{"compound": "α-cristobalite SiO2(101) surface with 4.9 single silanol groups per nm²", "system": "band of the O-H stretch of OH bonded to Hf and Zr (one mode per cell) at the reacting site after the step Hf-O-H* + ZrCl4 → Hf-O-ZrCl3* + HCl (earlier: HfCl4 binds at O-H and loses Cl as HCl, then H2O replaces the grafted group's Cl with OH, releasing HCl (three times)), computational cell 1.6 nm² in area", "method": "DFT-PBEsol", "remark": "not checked against measurements; the product may have lower forms", "infrared intensity per cell for polarization perpendicular to the surface [km/mol]": 0.6}
{"compound": "hydroxylated bixbyite In2O3(111), with 3.4 bridging OH per nm²", "system": "band of the O-H stretch of OH bonded to two In (one mode per cell) at the reacting site before the step O-H* + HfCl4 → O-HfCl3* + HCl, 1.8 nm² cell", "method": "rev-vdW-DF2", "remark": "not checked against measurements", "infrared intensity per cell for polarization perpendicular to the surface [km/mol]": 13}
{"compound": "clean Si(111)-2×2 with adatoms", "system": "band of the bend of SiH bonded to four Si (2 modes per cell) at the reacting site after the step PH3(g) → PH2* + H* (at an adatom and the nearest rest atom (bare Si and bare Si)), computational cell 1.5 nm² in area", "method": "DFT-PBEsol", "remark": "not checked against measurements; the product may have lower forms", "infrared intensity per cell for polarization perpendicular to the surface [km/mol]": 0.0}
{"compound": "H-terminated Ge(100)-(2×1) (one H per dimer atom)", "system": "band of the rock of CH3 bonded to N (the 2nd highest in wavenumber of 3 such; 3 modes per cell) at the reacting site after the step Ge-H* + Hf(NMe2)4 → Ge-Hf(NMe2)3* + HNMe2, computational cell 1.3 nm² in area", "method": "rev-vdW-DF2", "remark": "not checked against measurements; the product may have lower forms", "infrared intensity per cell for polarization perpendicular to the surface [km/mol]": 6.3}